compound	space group	theory	result
double perovskite Sr2CoTeO6	-	HSE06, on the structure from r²SCAN+U, of the electrons alone, at long wavelengths	index of refraction calculated with HSE06 1.945; HSE06 birefringence 0.007
tetragonal Sr5Bi3O	I4/mcm	r²SCAN+rVV10	theoretical density 6.03 g/cm^3; formation energy ΔEcp relative to the most competing phases 16 meV per atom; cohesive energy 3.81 eV atom⁻¹
orthorhombic BaCaSn	Pnma	AMSET without the carriers' screening of phonons (r²SCAN's bands fitted to HSE06's, with spin-orbit coupling)	μn at 600 K from AMSET 50 cm2/V·s; peak n-type thermoelectric power factor S²σ at 600 K from AMSET 6.6 μW/(cm K²); AMSET thermopower at n = 10¹⁹ cm⁻³ and T = 600 K -263 μV K⁻¹; peak dimensionless figure of merit for electron carriers at 600 K with an assumed phonon thermal conductivity κph 0.32; AMSET electron mobility along the second-best axis at 600 K 26 cm2/V·s; 1/τ_POP (electrons, pure crystal, 600 K) 99.1 per ps
monoclinic ordered CdGeAs0.5P1.5	C2	strained cells' levels (r²SCAN, without spin-orbit coupling)	valence-band deformation potential 1.2 eV
orthorhombic La4Ga6O15	Ima2	r2SCAN	high-frequency dielectric constant 3.85; frequency of the softest optical mode at the Brillouin-zone center 42 cm-1; highest zone-centre phonon wavenumber with the longitudinal-optical (LO) correction 761 cm-1; mean infrared-active phonon frequency 76 cm-1
orthorhombic yttrium disilicide (131)	Cmmm	r2SCAN	specific surface energy 0.80 J m-2
orthorhombic LaTeCl	Pnma	HSE06+D3	volume 27.0 Å^3/atom
KNa2BN2	I4/mmm	G₀W₀@r²SCAN	calculated difference between the direct and fundamental G0W0 band gaps without excitonic effects 0.39 eV